| formula | system | method | Si–Ge distance to the leaving group [Å] | internuclear separation R(Si–O) of the new bond [Å] | bond angle between the newly attached and departing groups [degrees] |
|---|---|---|---|---|---|
| intermediate in the aqueous cleavage of the Si-Ge bond of Si(GeH3)3-GeH3 (a cluster model of SiGe) by water | 3 further explicit waters, in pure water, direct path with no adduct; at this point: with the bond broken and a new group on the center | B3LYP-D4/C-PCM | 4.095 | 1.690 | 49 |